| Formula | Symmetry | System | experimental value | Theory | Remark | Result |
|---|---|---|---|---|---|---|
| Sr2PO3N | Pnma, no. 62 | - | - | HSE | - | theoretical energy band gap 5.32 eV |
| Ca3Mn2O7 | Cmc21 | - | - | r²SCAN+U | - | magnetic moment per atom 0.00 μ_B/atom |
| Ru3Si | Fm-3m, no. 225 | (3 3 1) face | - | r²SCAN | perhaps lowered by a distortion | surface energy σ 1.95 J/m2 |
| Cu2BaTe2 | Pnma, no. 62 | - | - | HSE | - | theoretical energy band gap 1.23 eV |
| V3Te | Pm-3n | (310) surface | - | r²SCAN | - | surface energy σ 1.93 J/m2 |
| RuGaO4 | P21/c, no. 14 | - | - | r²SCAN | - | atomic volume 10.3 Å³ per atom |
| Bi2Y3Te | Immm, no. 71 | - | - | phonons alone in r²SCAN, at 300 K | - | electron mean free path at room temperature 10.9 nm |
| BiPtS | P213 | - | - | r²SCAN | - | phonon mean-free-path at a normalised accumulated thermal conductivity of 0.5 at room temperature (Peierls–Boltzmann equation, r²SCAN) 34.5 nm; proportion of the scattering of heat-conducting phonons due to four-phonon processes at room temperature with the r²SCAN meta-GGA 6.34 % |
| MnLaSi | P4/nmm, no. 129 | - | - | r²SCAN, with independent particles | - | thin-film extinction coefficient (k) at λ = 365 nm 2.20; n (film, λ = 365 nm) 2.35 |
| In5Mg7 | Cmmm, no. 65 | (2 0 1) face | - | r²SCAN | - | surface energy σ 0.53 J/m2 |
| Mn3Hf | P3m1, no. 156 | (10-12) face | - | r²SCAN | - | surface energy σ 2.07 J/m2 |
| YScB2O6 | R-3, no. 148 | - | - | r²SCAN+rVV10 | - | volumetric mass density 3.86 g/cc; E_hull (compound itself excluded from the hull) 15 meV per atom; cohesive energy 7.18 eV atom⁻¹ |
| ScLa3O6 | R-3, no. 148 | - | - | HSE | - | theoretical minimum direct energy gap 5.67 eV |
| MoTi4N4 | I4/m, no. 87 | (0 0 1) face | - | r²SCAN | - | WF 3.02 eV |
| Ce3GeO8 | I-42m, no. 121 | (1 0 2) face | - | r²SCAN | - | surface energy σ 1.03 J/m2 |
| SrGe2O5 | Cmce, no. 64 | - | - | r²SCAN | - | κL along a at room temperature (BTE, r2SCAN) 4.74 W/(m·K); component of the lattice thermal conductivity tensor along b at room temperature (DFT-r2SCAN, BTE) 2.75 W/(m·K); lattice thermal conductivity κL in the c direction at room temperature from the phonon BTE with the r2SCAN functional 1.71 W/(m·K); phonon mean-free-path at a normalised accumulated thermal conductivity of 0.5 at room temperature (Peierls–Boltzmann equation, r²SCAN) 7.6 nm; κL (avg., isotopically pure, 300 K, r2SCAN-BTE) 3.09 W/(m·K); proportion of heat-carrying phonon scattering due to four-phonon interactions in an r2SCAN BTE calculation at room temperature 15.5 % |
| MoDyC2 | Pnma, no. 62 | - | - | isotropic Eliashberg theory in r²SCAN | - | isotropic Migdal–Eliashberg critical temperature 2.8 K |
| SbN3Cl4 | P21/c, no. 14 | - | - | r²SCAN+rVV10 | - | bulk modulus 11 GPa |
| ZnMnO3 | R-3 | - | - | r²SCAN+U | - | formation enthalpy -1.82 eV atom⁻¹ |
| PrPd2Ga3 | P6/mmm | - | - | r²SCAN | - | formation enthalpy -0.79 eV atom⁻¹ |
| V4NiCuO12 | C2, no. 5 | - | - | r²SCAN+U | - | atomic volume 13.1 Å³ per atom |
| Ca6HfO8 | Fm-3m | - | - | HSE | - | theoretical minimum direct energy gap 5.85 eV; theoretical E_gap with SO coupling 5.79 eV |
| Tb2Co3Ge5 | Ibam | (121) surface | - | r²SCAN | - | WF 3.28 eV |
| MnNiCuO4 | Imma, no. 74 | - | - | HSE06, on the structure from r²SCAN+U | - | high-frequency relative permittivity 5.90 |
| trirutile Al2TeO6 | - | - | - | Boltzmann equation in r²SCAN | - | coherence fraction κC/(κP + κC) at room temperature from r2SCAN BTE calculations 1.24 %; lattice thermal conductivity anisotropy ratio κ_max/κ_min at room temperature (BTE, r2SCAN) 1.15; κ_lat along the lowest-conductivity axis (T = 300 K, r²SCAN) 31.0 W/(m·K); average phonon linewidth-to-frequency ratio at room temperature from the Boltzmann transport equation with r2SCAN 0.61 %; direction-averaged lattice contribution to the thermal conductivity at room temperature from Boltzmann transport theory at the r2SCAN level 32.55 W/(m·K) |
| calcium orthogermanate | Pnma, no. 62 | - | Ca2GeO4 (cunyite, Pnma): thermal conductivity = 0.03 W/(cm K) (298 K, Cr4+-doped laser crystal) | Boltzmann equation in r²SCAN | - | coherence fraction κC/(κP + κC) at room temperature from r2SCAN BTE calculations 5.38 %; lattice thermal conductivity anisotropy ratio κ_max/κ_min at room temperature (BTE, r2SCAN) 1.57; lattice contribution to the thermal conductivity along the least conducting axis at room temperature, calculated by solving the BTE with the r²SCAN functional 5.12 W/(m·K); average phonon linewidth-to-frequency ratio at room temperature from the Boltzmann transport equation with r2SCAN 1.56 %; direction-averaged lattice contribution to the thermal conductivity at room temperature from Boltzmann transport theory at the r2SCAN level 7.04 W/(m·K) |
| AlHg2CuTe4 | I-4, no. 82 | temperature: 300, bands: hse06, carriers: electrons, doping: 19 | - | AMSET without the carriers' screening of phonons (r²SCAN's bands fitted to HSE06's, with spin-orbit coupling) | - | Seebeck coefficient calculated with AMSET at room temperature and an electron concentration of 10¹⁹ cm⁻³ -61 uV/K; (S²σ)_max (n-type, T = 300 K, AMSET) 3.6 μW/(cm K²); AMSET-calculated best-axis power factor (PF) at room temperature, maximized over electron concentration 3.7 μW/(cm K²); AMSET n-type PF_best/PF_worst at room temperature and the optimal doping for the best axis 1.1; zT_max (n-type, 300 K, assumed κ_lat) 0.10 |
| In4YLi3 | Im-3m, no. 229 | - | - | r²SCAN+rVV10 | - | bulk modulus 43 GPa |
| Ca2Si5N8 | Cc | (110) surface | - | r²SCAN | - | surface energy σ 1.86 J/m2 |
| AgNdO2 | R-3m, no. 166 | temperature: 300, mass of: Ag, mass: 25.0 | - | Boltzmann equation in the hybrid HSE06, with Ag's mass set to 25 | - | proportion of lattice thermal conductivity due to interband phonon tunnelling at room temperature (Boltzmann transport, HSE06, modified mass for one element) 0.80 %; proportion of heat-carrying phonon scattering due to 4-phonon interactions at room temperature (Peierls-Boltzmann equation, HSE06 hybrid functional, one element assigned a different mass) 16.4 %; Λ50% of κL accumulation (300 K, BTE, HSE06, one element's mass changed) 190.1 nm; lattice thermal conductivity along the a axis at room temperature from the Boltzmann transport equation using HSE06, with the mass of one element altered 17.63 W/(m·K); HSE06 phonon thermal conductivity in the b direction at room temperature from Boltzmann transport theory with one element's mass artificially altered 17.63 W/(m·K); κ_lat,c (300 K, BTE, HSE06, mass substitution on one element) 18.70 W/(m·K) |
| Co3Fe2Mn | P-3m1, no. 164 | (11-20) face | - | r²SCAN | - | surface energy σ 2.72 J/m2 |
| Sc3As2Se | Immm, no. 71 | - | - | r²SCAN | - | formation enthalpy -1.72 eV atom⁻¹ |